TaMoVO6 in No. 102 by SCAN+rVV10 (remark: not the ground state; doubtful) -> density of states N(E) averaged over approximately E_F ± 0.4 eV 0.389 states/eV per atom
Sc4PSeS2 in No. 65 by DFT-r2SCAN -> density of states N(E) averaged over approximately E_F ± 0.4 eV 0.450 states/eV per atom, energy relative to the P2/m ordering -10.99 meV per atom